Calculated properties

r2SCAN+rVV10 predicts that O on B's site beside O on N's site in free-standing monolayer h-BN (remark: the same atoms are lower as another defect; depends on the cell's size; not checked against measurements) has a binding energy (positive if they attract) (between neutral defects) of 5.86 eV.
rev-vdW-DF2 gives a Mo-site Nb next to a S-site F in an unsupported 2H-MoS2 monolayer (remark: not checked against measurements) a binding energy (positive if they attract) (between neutral defects) of 1.68 eV.